Calculated properties

HgZnTe2 in Pmn21
functional: DFT-LDA
remark: doubtful: it includes the strain energy of another functional's geometry
formation energy from the elements: -0.24 eV/atom

rhombohedral In₄Al₂P₃Sb₂As in R3
functional: r2SCAN meta-GGA
formation energy from the elements: -0.31 eV/atom

monoclinic MgCdZn₂Si₂O₈ in Pm
functional: vdW-DF
remark: doubtful: it includes the strain energy of another functional's geometry
formation energy from the elements: -2.07 eV/atom

orthorhombic Y₄BiTe₃ in Cmmm
functional: DFT (PBEsol)
formation energy from the elements: -1.29 eV/atom

tetragonal Ti₄CSb₂ in I4/mmm
functional: DFT-LDA
remark: doubtful: it includes the strain energy of another functional's geometry
formation energy from the elements: -0.64 eV/atom

orthorhombic LaFeSi₂ in Cmcm
functional: DFT (PBEsol)
formation energy from the elements: -0.72 eV/atom

tetragonal Ta₂S in P4/nmm, free-standing 2D crystal, 1 layer
functional: HSE06+D3(BJ)
remark: doubtful: it includes the strain energy of another functional's geometry
formation energy from the elements: -0.58 eV/atom

rhombohedral Ru₃IrS₈ in R3̄
functional: HSE06 hybrid DFT
remark: doubtful: it includes the strain energy of another functional's geometry
formation energy from the elements: -0.68 eV/atom

orthorhombic Mg₂NiS₄ in Cmmm
functional: HSE06 hybrid DFT
remark: doubtful: it includes the strain energy of another functional's geometry
formation energy from the elements: -0.93 eV/atom

FrK2NbO4 in I-42m
functional: DFT (PBEsol)
formation energy from the elements: -2.20 eV/atom

monoclinic WSb₂S in C2/m
functional: DFT (PBEsol)
formation energy from the elements: -0.29 eV/atom

Sr3Mg2 in P4/mmm
functional: r²SCAN+SOC
formation energy from the elements: -0.04 eV/atom

β-AgGaO₂
functional: DFT-LDA
remark: doubtful: it includes the strain energy of another functional's geometry
formation energy from the elements: -1.37 eV/atom

orthorhombic MgScAg₁₀ in Imm2
functional: SevenNet-l3i5 (machine-learned potential)
formation energy from the elements: -0.12 eV/atom

cubic Li₈Be₄SnGe₃ in P4̄3m
functional: HSE06 hybrid DFT
formation energy from the elements: -0.22 eV/atom

Co2NiAgAl4 in Cmmm
functional: PET-OMat-S (machine-learned potential)
formation energy from the elements: -0.45 eV/atom